Calculated properties

Formula	Space group	Method	Result
CaPbF6	R-3	r2SCAN	frequency of the highest optical mode at q = 0 neglecting LO–TO splitting 551 cm^-1; phonon frequency ω of the strongest Raman-active mode with 120 < ω < 400 cm⁻¹ 226 cm^-1; differential Raman cross-section per unit volume of the most intense peak between 120 and 400 cm⁻¹ 32.3 10⁻⁹ per cm and steradian; Raman efficiency summed over all non-longitudinal modes between 120 and 400 cm⁻¹ 68.7 10⁻⁹ per cm and steradian; integrated intensity of the strongest Raman peak between 120 and 400 cm⁻¹ relative to the whole spectrum 16 %
zinc germanium diarsenide (ZnGeAs₂)	Pna2₁	r2SCAN+rVV10	total magnetic moment per atom 0.00 Bohr magnetons per atom
Pb2Th5O12	I4/mmm	rev-vdW-DF2	volume per atom 15.9 Å³/atom
KGa3	I-4m2	derived from G₀W₀@r2SCAN (with r2SCAN's spin-orbit coupling added)	calculated G0W0+SOC band-gap mismatch relative to a target of 0.95 eV 0.35 eV